{"compound": "VH₄O₂Cl₂", "space_group": "C2/m", "system": "neutral chlorine self-interstitial, periodic cell with 45 atoms", "method": "LC-ωPBE", "remark": "not the ground state; doubtful", "calculated widest gap near the Fermi level [eV]": 5.677}
{"compound": "Mg₂PbSnS₄", "space_group": "P2/m", "system": "neutral magnesium vacancy defect (site 2 of 2), periodic cell with 32 atoms", "method": "PBE0", "calculated widest gap near the Fermi level [eV]": 1.486, "calculated gap between filled and empty levels [eV]": 1.486}
{"compound": "In₄GaAl₃Sb₈", "space_group": "Fmm2", "system": "neutral indium on the aluminum site (site 1 of 2), periodic cell with 32 atoms", "method": "HSE12", "calculated widest gap near the Fermi level [eV]": 1.135, "calculated gap between filled and empty levels [eV]": 1.135}
{"compound": "4M-yttrium selenide fluoride", "system": "iodine replacing selenium (site 4 of 4), 1 out of 16", "method": "HSE06", "calculated widest gap near the Fermi level [eV]": 2.965, "calculated gap between filled and empty levels [eV]": 0.000}